Calculated properties

We ran r²SCAN on Nd2Al3Ge4 (neodymium aluminum germanide) (No. 64) and found that its average volume per atom is 20 Å3/atom.